DFT results

Q: What does harmonic transition-state theory on optB88-vdW//rev-vdW-DF2 give for the reaction SiOH* → OH* + Si* on Ru(10-11) (remark: the same calculation in rev-vdW-DF2 missed its lab check on barriers)?
A: The decadic logarithm of the forward rate coefficient in s⁻¹ at 200 °C is -1.5, the decadic logarithm of the forward rate coefficient in s⁻¹ at 300 °C is 0.8, the decadic logarithm of the forward rate coefficient in s⁻¹ at 400 °C is 2.5 and the log10(k_rev/s⁻¹) at 300 °C, per site at unit coverages is 5.9.